Q: What does r²SCAN+rVV10 give for CuCdBr4 (space group P2_1/c)?
A: The formation energy is -0.71 eV/atom.

Task: estimate the r2SCAN result for FeZn (space group Pmma).
Answer: formation energy 0.00 eV/atom

Task: estimate the r²SCAN+U result for La2ZnMnO6 (space group P21/c).
Answer: formation energy -2.91 eV/atom

Task: estimate the r²SCAN+rVV10 result for CsMnZr6I14 (space group Cmce).
Answer: formation energy -1.14 eV/atom

Task: estimate the r²SCAN+U+rVV10 result for Ni(H3PO4)2(H2PO4)2 (space group P-1).
Answer: formation energy -1.72 eV/atom

Q: What does r²SCAN+rVV10 give for C5H11NO2 (space group Pnma)?
A: The formation energy is -0.34 eV/atom.

Task: estimate the r2SCAN result for Pd2Cu3Ga8 (space group Cmmm).
Answer: formation energy -0.23 eV/atom

Task: estimate the r2SCAN result for NaBaPdF6 (space group C2).
Answer: formation energy -2.72 eV/atom